DFT results

Crystal; Space group; System; Theory; Superconducting transition temperature at a doping of 0.1 electrons per atom [K]; Superconducting T_c from an anisotropic calculation with 0.1 excess electrons/atom [K]; Electron-phonon coupling strength with 0.1 extra electrons per atom; Allen-Dynes logarithmic average frequency ω_ln for n-type doping of 0.1 carriers per atom [meV]
wurtzite cadmium selenide; -; carriers: electrons, per-atom: 0.1; GGA-PBEsol; 0.8; 0.9; 0.52; 6.4
SrCdO2; Fd-3m; carriers: electrons, per-atom: 0.1; GGA-PBEsol; 24.7; 26.2; 2.04; 12.0
CdZnSe2; P3m1; carriers: electrons, per-atom: 0.1; GGA-PBEsol; 2.9; 3.0; 0.74; 7.1